DFT results

Calculations on a Sn atom (in Br3Sn; bonded to 3 Br, and to 2 O of the surface) of the adsorbed product of the step O-H* + SnBr4 → O-SnBr3* + HBr on hydroxylated wurtzite ZnO(0001), with 5.6 bridging OH per nm² (coverage 0.92 per nm²) with r2SCAN ΔSCF on r2SCAN+rVV10 geometries (remark: its lab check passed, but had no case like this; the slab has an unscreened polarization field; the slab's own field lowers the top's lines by roughly 0.2 eV against the substrate's; its calibration, in a metal, may not carry over; the product may have lower forms; less sure, as electrons probably drifted into a level that the hole pulls down) yield a BE(Sn 3d5/2) relative to E_vac of the surface prior to adsorption (single-line experimental calibration) of 490.22 eV.
With HSE06 ΔSCF on r2SCAN+rVV10 geometries, we obtain for a Sn atom (in Br2HOSn; bonded to O and 2 Br, and to 3 O of the surface) of the adsorbed product of the step O-SnBr3* + H2O → O-SnBr2(OH)* + HBr (earlier: SnBr4 binds at O-H and loses Br as HBr) on amorphous InGaZnO4 bearing 6.9 OH groups per square nanometer (coverage 0.86 per nm²) (remark: its lab check passed, but had no case like this; one small patch, and a learned potential made the glass; the surface is metastable, as it has a lower form; its calibration, in a metal, may not carry over; the product may have lower forms) a BE(Sn 3d5/2) relative to E_vac of the surface prior to adsorption (single-line experimental calibration) of 491.97 eV.
Calculations on a surface Sn atom (bonded to 5 O, and to O of the adsorbate; 1.9 Å below the adsorbate-free surface's top heavy atom) beside the adsorbed product of the step OH* + EtOH → OEt* + H2O on hydroxylated rutile SnO2(110) with surface densities of 4.7 terminal and 4.7 bridging OH per nm² (coverage 0.78 per nm²) with PBEsol ΔSCF on r2SCAN+rVV10 geometries (remark: its lab check passed, but had no case like this; its calibration, in a metal, may not carry over; the product may have lower forms) yield a BE(Sn 3d5/2) relative to E_vac of the surface prior to adsorption (single-line experimental calibration) of 491.78 eV.